formula, symmetry, case, functional, adsorption energy of OOH by BEEF-vdW [eV]
Ag3Sb(1 0 0), Pmmn, slab: large, "BEEF-vdW, on RPBE's structures", 3.55
BaSn2, P-3m1, (01-11) surface, "BEEF-vdW, on RPBE's structures", 2.15